formula	symmetry	functional	result
barium vanadium nitride BaVN3	Cmcm, no. 63	r2SCAN	lowest optical-branch frequency at the BZ center (negative for an imaginary mode) -386.2 cm⁻¹
RbAgZnS2	C2/c	r2SCAN	lowest optical-branch frequency at the BZ center (negative for an imaginary mode) 33.32 cm⁻¹; mean clamped-ion dielectric constant 5.173; n∞ (orientational average) 2.275